At the mBEEF level, TiZnGa(11-20) surface in #194 (thickness t = 8.4 Å) (remark: doubtful: it includes the strain energy of another functional's geometry) shows a specific surface energy of 1.52 J m⁻².

At the r2SCAN level, MoCo3Al2 in #123 shows an electronic DOS in a window of about ±0.2 eV centered on the Fermi energy of 0.415 states/eV per atom.

At the r2SCAN level, the (100) surface of Ta2MoGa2 in P4/mbm (6.7 Å film) shows an electronic DOS in a window of about ±0.2 eV centered on the Fermi energy of 0.821 states/eV per atom.

At the MS-PBEl level, a N_O center in fluorite americium(IV) oxide (site fraction 1/16) (remark: doubtful: it includes the strain energy of another functional's geometry) shows an energy of substitution of 3.88 eV.

At the r2SCAN level, a Sn_In^× center (next to 2 In and 10 Sn) in In3Sn5 in #47 (32-atom host supercell, Sn-rich regime) (remark: doubtful: it includes the strain energy of another functional's geometry) shows a formation energy of 0.71 eV.

According to PBEsol, a Vac_Ru^× center in MgRuAs in #62 (24-atom simulation cell) has an electronic DOS in a window of about ±0.4 eV centered on the Fermi energy of 0.442 states/eV per atom.

According to r2SCAN, a Sc_Zn^× center (site 1 of 3) in Sc4IrZn3 in #123 (pure-element reservoirs, 32-atom supercell) has a formation energy of 1.96 eV.

According to PBEsol, a S_P center (site 1 of 2) in Ga4NP3 in #25 (site fraction 1/12) has an electronic DOS in a window of about ±0.4 eV centered on the Fermi energy of 0.104 states/eV per atom.

At the PBEsol level, Al4P3As(11-20) surface in #156 (thickness t = 9.7 Å) shows a specific surface energy of 0.84 J m⁻².

At the r2SCAN level, a Ge_Si center (next to 6 Hf, 2 Pd and 1 Si) in Hf3Pd4Si4 in #71 (5% Ge doping) shows an a of 3.964 Å, a unit-cell edge length b of 6.762 Å, a unit-cell parameter c of 13.05 Å, a ⟨d_NN⟩ (dopant site, 9-fold coordination) of 2.752 Å and a volumetric strain based on volume per atom of 0.259 %.

According to PBEsol+D3(BJ), CsLaTe2(11-20) surface in #160 (thickness t = 7.0 Å) has an electron affinity of 2.50 eV.

According to MACE-MPA-0 (machine-learned potential), CdHg3SSe3 in #38 has a bulk modulus K of 41 GPa.

According to PBEsol, Ba2AuAs in #71 has a volume per atom of 30.1 Å3/atom.

At the PBEsol level, ZrTi4Ir in #12 (remark: without LO-TO splitting) shows a highest Γ-point phonon frequency of 254 cm-1.

At the SCAN level, PbTe2(001) surface in #58 (thickness t = 9.5 Å) (remark: doubtful: it includes the strain energy of another functional's geometry) shows a specific surface energy of 0.19 J m⁻².

According to r2SCAN+D3(BJ), a Sn_B center in wurtzite boron monophosphide (site fraction 1/36) has a theoretical maximum bandgap in the neighbourhood of the Fermi energy of 1.069 eV and a theoretical energy gap between occupied and unoccupied states of 0.000 eV. In the lab, undoped BP (adamantine, F-43m) shows a band gap of 2.0 eV (300 K).

According to optB86b-vdW, the (110) surface of Ti3Fe2Pd in P4/mmm (10.1 Å film) has a theoretical band-gap energy of 0.00 eV.

According to r2SCAN+rVV10, an Au_Cu center in Ba2CuO4 in #139 (site fraction 1/5) (remark: doubtful: it includes the strain energy of another functional's geometry) has an energy of substitution of 0.51 eV.

At the EV93 level, a neutral Li interstitial in CsVS2O8 in P-3 (36-atom cell) shows a cell spin magnetic moment of 7 μB and a largest local spin magnetic moment μ_spin of 2.166 μB.

At the r2SCAN level, Mo3RuGe4 in #146 shows an electronic DOS in a window of about ±0.4 eV centered on the Fermi energy of 0.713 states/eV per atom and an alloy formation enthalpy from the P213 parent compounds RuGe and MoGe of 25.78 meV atom⁻¹.

At the r2SCAN+D3(BJ) level, a neutral vanadium self-interstitial in NbVI6 in #162 (24-atom simulation cell) shows a cell spin magnetic moment of 7 μB and a largest local spin magnetic moment μ_spin of 2.776 μB.

According to rev-vdW-DF2, TaMo3S4Te4 in #6 has an electronic DOS in a window of about ±0.4 eV centered on the Fermi energy of 0.307 states/eV per atom.

At the LDA level, Y5TeSe5 in P-1 shows an electronic DOS in a window of about ±0.4 eV centered on the Fermi energy of 0.366 states/eV per atom.

According to HISS, MgNb2Rh3(110) surface in #123 (thickness t = 6.2 Å) has a theoretical band-gap energy of 0.00 eV.